PET-OMAD-S (machine-learned potential) run on LaNbSi3 (P63/mmc) finished: compression modulus = 119 GPa
PET-OMat-S (machine-learned potential) run on BaCu2Ni (R3m) finished: compression modulus = 54 GPa
DFT (PBEsol) run on Au6Sn2Bi3Sb (Amm2) finished: compression modulus = 85 GPa
PET-OMat-S (machine-learned potential) run on WNi3Pt (Cm) finished: compression modulus = 235 GPa
DFT (r2SCAN) run on Ga4P2AsSb (P-42m) finished: compression modulus = 73 GPa
HSE12s run on Sc2AlN (P63/mmc) finished: compression modulus = 119 GPa
PET-OMAD-S (machine-learned potential) run on TaAu5 (C2/m) finished: compression modulus = 169 GPa
DFT (PBEsol) run on indium phosphide (Cmc21) finished: compression modulus = 67 GPa [expt.: InP (cubic, F-43m): bulk modulus = 71 GPa]